{"compound": "gas-phase dissociation SiH(NHtBu) → Si(NHtBu) + H", "method": "ωB97M-V//ωB97X-D3(BJ)", "remark": "not checked against measurements", "BDE at 0 K [eV]": 3.26}